1. 4H-SiC, Ru interstitial defect, 4H polytype, charge -1, spin 1/2, about C1 symmetry, nucleus: C with 4 Si at 1.80 to 2.02 Å and 1 Ru at 2.17 Å, 2.17 Å from the atom with the most spin: r2SCAN on HSE06 geometries Voronoi spin population of the atom 0.043 electrons
2. HfO2 in Pca21, Si on Hf's site next to a vacancy of O, charge +1, spin 1/2, on the O site with 4 Hf at a mean 2.18 Å, about C1 symmetry, nucleus: Hf with 6 O at 2.03 to 2.23 Å, 3.48 Å from the atom with the most spin: HSE06 (remark: the electron may be partly the host's own) Voronoi spin population of the atom 0.205 electrons, net s-electron spin within the atom's projector augmented-wave sphere 0.003 electrons, N_p↑ − N_p↓ in the atom's PAW sphere 0.007 electrons, d-orbital spin population in the atom's PAW sphere 0.086 electrons
3. diamond cubic Si in Fd-3m, Au on Si's site next to Te on Si's site, charge 0, spin 1/2, about Cs symmetry, nucleus: Si with 4 Si at 2.34 to 2.36 Å, 5.77 Å from the atom with the most spin, mean of 2 alike: DD-PBE0 on HSE06 geometries Voronoi spin population of the atom 0.015 electrons
4. ordered Hf0.5Zr0.5O2 in Pc, no. 7, Hf-site W, polar orthorhombic phase, Hf and Zr in alternate (001) planes, charge 0, spin 1, about C1 symmetry, nucleus: Hf with 7 O at 2.05 to 2.25 Å, 3.53 Å from the atom with the most spin: HSE06 Voronoi spin population of the atom 0.003 electrons, d-orbital spin population in the atom's PAW sphere 0.002 electrons
5. monoclinic ZrO2 in P21/c, no. 14, Zr-site Pd, charge +2, spin 1, about C1 symmetry, nucleus: Pd with 6 O at 1.94 to 2.10 Å, part of the defect, 1.99 Å from the atom with the most spin: r2SCAN on HSE06 geometries (remark: a lower, rearranged state exists) Voronoi spin population of the atom 0.118 electrons
6. zincblende GaP in F-43m, no. 216, Ga vacancy next to P-site S, charge 0, spin 1, about C3v symmetry, nucleus: Ga with 4 P at 2.36 to 2.38 Å, 2.36 Å from the atom with the most spin, mean of 6 alike: PBEsol on HSE06 geometries Voronoi spin population of the atom 0.021 electrons
7. diamond-cubic Ge, S on a lattice site next to In on a lattice site, at the measured lattice, charge 0, spin 1/2, about C3v symmetry, nucleus: Ge with 3 Ge at 2.45 Å and 1 S at 2.47 Å, with the most spin, mean of 3 alike: r2SCAN on HSE06 geometries (remark: the cell is far too small for this state; sensitive to the k-mesh) Voronoi spin population of the atom 0.121 electrons
8. wurtzite AlN in P63mc, vanadium (V, which isn't a vacancy) on Al's site, charge -1, spin 3/2, about C1 symmetry, nucleus: Al with 4 N at 1.86 to 1.91 Å, 3.03 Å from the atom with the most spin: DD-PBE0 on HSE06 geometries Voronoi spin population of the atom 0.007 electrons